First-principles data

Crystal	Space group	System	Method	Result
CoPb2I6	No. 12	-	LDA	ΔEf -0.7 eV per atom
VGe2I6	No. 12	-	rVV10	lowest zone-center optical phonon frequency (negative if imaginary) 30.78 1/cm
AuAg2Zn	No. 123	-	HSE06	mean atomic volume 17 Å^3/atom
Ca2Mg4Te3S3	No. 12	-	r²SCAN	ΔEf -1.5 eV per atom
Sn3Si5	R3m	-	BLYP	mean atomic volume 28 Å^3/atom
CaN6	No. 70	-	optPBE-vdW	theoretical Eg^dir 3.459 eV
SrCu2Al3	P6/mmm	-	MS-B86bl	D(E) averaged from about 0.2 eV below to about 0.2 eV above EF 0.310 states/eV per atom
MgAg2SiSe4	No. 121	-	PBEsol	ΔEf -0.5 eV per atom
LiO8	No. 8	at p = 1.5 GPa	PET-OMAD-S (machine-learned potential)	mean atomic volume 10 Å^3/atom
1T-HfS2	P-3m1	+1.5% uniaxial strain along [11-20], other dimensions held	HSE06+D3(BJ)	theoretical Eg^dir 2.761 eV
Fe2Co	No. 139	at p = 16 GPa	PBEsol+SOC	magnetization M 2.3 μ_B/atom
Cd2GeSiN4	No. 82	keeping the Zn2GeSiN4 lattice	PBEsol	total (electronic + ionic) dielectric constant 9